With HSE06 on r2SCAN geometries, we obtain for an O atom (neighbours Ga at 1.88 Å (which has 5 O), Ga at 2.01 Å (6 O), In at 2.17 Å (6 O), In at 2.34 Å (6 O); 2.69 Å from the defect) at an O vacancy (charge +2; the missing O was bonded to 1 In and 2 Ga; nearest metals Ga at 2.1 Å, In at 2.1 Å, Ga at 2.2 Å, Ga at 2.6 Å and Ga at 3.4 Å) in amorphous In-Ga oxide (In:Ga = 1:2) (remark: such values missed their lab check; a learned potential made the glass) a ¹⁷O quadrupolar coupling constant C_Q of 0.40 MHz and a ηQ of 0.73.
Calculations on an O atom (bonded to 4 In; 3.64 Å from the defect) at an O vacancy (charge 0; the missing O was bonded to 2 In, 1 Ga and 1 Zn; nearest metals Zn at 1.6 Å, Ga at 1.7 Å, In at 2.4 Å, In at 2.6 Å and In at 3.5 Å) in a-In–Ga–Zn–O with cation ratio In:Ga:Zn = 2:3:1 with HSE06 on r2SCAN geometries (remark: such values missed their lab check; a learned potential made the glass; the sign means little, as η is near 1) yield a ¹⁷O quadrupolar coupling constant C_Q of 1.65 MHz.